compound & symmetry & system & functional & cubic forces at classical thermal displacements percent of harmonic & four phonon percent of heat carrying phonons scattering & tunnelling percent of conductivity \\
\hline
Sr2FeAl3O8 & P2_1, No. 4 & at 300 K & r²SCAN+U & 16 & 11 & 22 \\
Mg2ZnMoN4 & I-42m, No. 121 & at 600 K & DFT-r2SCAN & 21 & 9 & 3 \\
NbO(AsO4) & P4/n, No. 85 & at 600 K & DFT-r2SCAN & 20 & 12 & 10 \\
VP2O7 & Fdd2, No. 43 & at 600 K & r²SCAN+U & 18 & 34 & 42 \\